r2SCAN+rVV10 predicts that ordered Sn0.5Ge0.5SSe (P21/m, No. 11) has a unit-cell edge length a of 6.298 Å, a lattice parameter b of 3.634 Å and a c-axis lattice parameter of 12.08 Å. DFT-r2SCAN predicts that Cd substituting for Hg (site 3 of 5) in Hg5ZnTe6 (P3m1) (1 in 15) has a unit-cell edge length a of 4.590 Å, a c-axis lattice parameter of 22.57 Å, an average of the 4 shortest interatomic distances from the doping site of 2.829 Å and a per-atom volume change ΔV/V0 of -0.029 %. DFT-r2SCAN predicts that Si incorporated on the Nb sublattice (next to 5 Au and 9 Nb) in Nb3Au2 (I4/mmm, No. 139) (with 3.7% silicon) has a unit-cell edge length a of 3.390 Å, a c-axis lattice parameter of 15.34 Å, an average of the 14 shortest interatomic distances from the doping site of 3.020 Å and a per-atom volume change ΔV/V0 of -0.344 %. DFT-r2SCAN predicts that Zn incorporated on the Al sublattice in Ir7Al (Fm-3m, No. 225) (sublattice concentration 1/4) has a unit-cell edge length a of 7.669 Å, an average of the 12 shortest interatomic distances from the doping site of 2.723 Å and a per-atom volume change ΔV/V0 of 0.010 %. DFT-r2SCAN gives B incorporated on the Zn sublattice (site 2 of 2) in ordered Cd0.25Hg0.25Zn0.5Te (R3m, No. 160) (sublattice concentration 1/8) a unit-cell edge length a of 4.457 Å, a c-axis lattice parameter of 43.86 Å, an average of the 4 shortest interatomic distances from the doping site of 2.433 Å and a per-atom volume change ΔV/V0 of -1.463 %. DFT-r2SCAN gives Pb substituting for In (site 6 of 8) in In4NP3 (R3m) (4.17% Pb) a unit-cell edge length a of 4.030 Å, a c-axis lattice parameter of 79.39 Å, a d_avg (doped site to nearest atom) of 2.212 Å and a per-atom volume change ΔV/V0 of 0.753 %. DFT-r2SCAN predicts that Ge incorporated on the Sn sublattice in AgSn2Sb (R-3m, No. 166) (sublattice concentration 1/14) has a unit-cell edge length a of 4.183 Å, a c-axis lattice parameter of 20.40 Å, an average of the 6 shortest interatomic distances from the doping site of 2.738 Å and a per-atom volume change ΔV/V0 of -1.632 %. DFT-r2SCAN gives Cl substituting for Te (site 2 of 6) in Be3CdZn2Te6 (P3m1) (1 in 24) a unit-cell edge length a of 4.181 Å, a c-axis lattice parameter of 21.02 Å, an average of the 4 shortest interatomic distances from the doping site of 2.597 Å and a per-atom volume change ΔV/V0 of -0.367 %. DFT-r2SCAN gives WMoSi3C5 (R3m, No. 160) a unit-cell edge length a of 6.195 Å and a c-axis lattice parameter of 41.02 Å. r2SCAN+rVV10 gives Bi incorporated on the Ge sublattice in orthorhombic germanium monosulfide (Pnma, No. 62) (sublattice concentration 1/16) a unit-cell edge length a of 10.85 Å, a lattice parameter b of 3.622 Å, a c-axis lattice parameter of 4.330 Å, an average of the 3 shortest interatomic distances from the doping site of 2.721 Å and a per-atom volume change ΔV/V0 of 0.327 %. DFT-r2SCAN gives Tl incorporated on the Pb sublattice in CsPbCl2Br (Cmmm, No. 65) (sublattice concentration 1/6) a unit-cell edge length a of 11.02 Å, a lattice parameter b of 11.07 Å, a c-axis lattice parameter of 5.998 Å, an average of the 6 shortest interatomic distances from the doping site of 2.897 Å and a per-atom volume change ΔV/V0 of -0.773 %. DFT-r2SCAN predicts that Ge incorporated on the Al sublattice in Nb6PtAl (Pm-3, No. 200) (sublattice concentration 1/4) has a unit-cell edge length a of 5.172 Å, an average of the 12 shortest interatomic distances from the doping site of 2.864 Å and a per-atom volume change ΔV/V0 of -0.209 %. DFT-r2SCAN gives Po incorporated on the Te sublattice in a sheet of Ti2TeSe6 (sublattice concentration 1/5) a unit-cell edge length a of 3.702 Å, a lattice parameter b of 19.58 Å, a vertical height h between the lowest and highest atoms of 3.197 Å, an average of the 6 shortest interatomic distances from the doping site of 2.827 Å and a per-atom area change ΔA/A0 of 0.488 %. DFT-PBEsol gives SnGe3Si (P1) a unit-cell edge length a of 4.097 Å, a lattice parameter b of 4.097 Å and a c-axis lattice parameter of 16.95 Å. DFT-r2SCAN gives ordered AlP0.125As0.375Sb0.5 (C2, No. 5) a unit-cell edge length a of 8.354 Å, a lattice parameter b of 11.75 Å and a c-axis lattice parameter of 8.359 Å. DFT-r2SCAN gives Rh2Cu5 (P-1) a unit-cell edge length a of 4.456 Å, a lattice parameter b of 6.142 Å and a c-axis lattice parameter of 6.738 Å.